Simulation summary

Crystal  Space group  Case  Theory  Remark  Surface energy referenced to the bulk and molecular H$_{2}$ [J m⁻²]
SnGeSi$_{4}$  Imm2  (010) slab, 8.0 Å film, hydrogen-capped  LDA  doubtful: it includes the strain energy of another functional's geometry  0.036
diamond (carbon)  -  (110) slab, 6.3 Å film, hydrogen-capped  r²SCAN+rVV10  doubtful: it includes the strain energy of another functional's geometry  -0.581
Ge$_{2}$Si  Imma  (100) slab, 4.0 Å film, hydrogen-capped  PET-OMAD-S (machine-learned potential)  -  0.247
germanium-IV  -  (110) slab, 4.9 Å film, hydrogen-capped  LDA  doubtful: it includes the strain energy of another functional's geometry  0.077
Ge3Si  P-4m2  (100) surface, 5.9 Å film, hydrogen-capped  GGA-PBEsol  -  0.310
Ge$_{5}$Sn  I$\bar{4}$m2  (100) slab, 4.1 Å film, hydrogen-capped  MACE-MPA-0 (machine-learned potential)  -  0.297
diamond cubic silicon  Fd$\bar{3}$m  (111) slab, 18.9 Å film, hydrogen-capped  RPBE  -  0.029
4H-silicon carbide  -  (10$\bar{1}$0) slab, 5.4 Å film, hydrogen-capped  GGA-PBE  -  -0.094
ordered Sn$_{0.5}$Ge$_{0.25}$Si$_{0.25}$  R3m  (11$\bar{2}$0) slab, 4.2 Å film, hydrogen-capped  LDA  -  0.168
zinc-blende Si$_{0.5}$Ge$_{0.5}$  -  (110) slab, 15.7 Å film, hydrogen-capped  r²SCAN  -  0.231
zinc-blende Sn$_{0.5}$Ge$_{0.5}$  -  (110) slab, 4.3 Å film, hydrogen-capped  GGA-PBE  -  0.291
Si3Ge2Sn  P3m1  (11-20) surface, 4.0 Å film, hydrogen-capped  GGA-PBE  doubtful: it includes the strain energy of another functional's geometry  0.188
gray tin (tin)  -  (110) slab, 6.9 Å film, hydrogen-capped  LDA  -  0.334
ordered Ge$_{0.875}$Si$_{0.125}$  C2/m  (110) slab, 13.0 Å film, hydrogen-capped  GGA-PBEsol  -  0.261
SnSi$_{2}$  I4$_{1}$/amd  (101) slab, 12.0 Å film, hydrogen-capped  AM05  doubtful: it includes the strain energy of another functional's geometry  0.130
ordered Si$_{0.5}$Sn$_{0.5}$  Cm  (010) slab, 6.3 Å film, hydrogen-capped  AM05  doubtful: it includes the strain energy of another functional's geometry  0.160
SnSi$_{2}$Ge$_{3}$  P3m1  (11$\bar{2}$0) slab, 8.1 Å film, hydrogen-capped  GGA-PBEsol  -  0.232
ordered Si$_{0.5}$Ge$_{0.25}$Sn$_{0.25}$  R3m  (11$\bar{2}$0) slab, 8.1 Å film, hydrogen-capped  GGA-PBEsol  -  0.158
Sn2SiGe3  Cm  (010) surface, 4.3 Å film, hydrogen-capped  GGA-PBE  -  0.321
GeSi$_{2}$  P3m1  (11$\bar{2}$0) slab, 7.9 Å film, hydrogen-capped  GGA-PBEsol  doubtful: it includes the strain energy of another functional's geometry  0.134
ordered Sn$_{0.25}$Si$_{0.75}$  C2/m  (110) slab, 7.7 Å film, hydrogen-capped  MACE-MPA-0 (machine-learned potential)  -  0.158
SnGe$_{2}$C$_{3}$  Imm2  (010) slab, 15.0 Å film, hydrogen-capped  MACE-MPA-0 (machine-learned potential)  -  -0.645
SnSi$_{5}$  Imm2  (010) slab, 5.9 Å film, hydrogen-capped  LDA  doubtful: it includes the strain energy of another functional's geometry  0.058
SnSiGe2  C2/m  (100) surface, 6.8 Å film, hydrogen-capped  PET-MAD-S 1.6 (machine-learned potential)  -  0.322
zinc-blende tin carbide  -  (110) slab, 9.0 Å film, hydrogen-capped  GGA-PBE  -  -0.238